Calculated properties

Compound	Space group	Case	Method	Remark	Median energy of the optical transitions [eV]
CsRb2Na15As6	P31m	-	HSE06	-	3.143
Sr₂Sc₂Ag₂Te₃Se₃	Amm2	-	r²SCANh	-	4.867
Ga₂AlAsSb₂	P1	-	r2SCAN	-	3.712
CsK₃Te₂Cl₈I₄	P4̄m2	-	RS-DDH	-	7.034
ZrNH	P4/nmm	-	r2SCAN	-	5.596
ordered GeSe₀.₂₅Te₀.₇₅	Pm	-	GW (G₀W₀@HSE06)	doubtful	1.385
Cu₃PS₄	I4̄2m	substitutional As on the P site (As_P), 1/4 substitution	PBEsol	-	3.312
SnTeO₅	C2/c	-	HSE06	-	10.03